formula  space group  theory  remark  energy relative to the composition-weighted average of InGaSe₃ and InGaTe₃ in their Cmc21 forms [meV/atom]
In₂Ga₂Te₅Se  Cm  PBEsol+D3(BJ)  doubtful: it includes the strain energy of another functional's geometry  15.72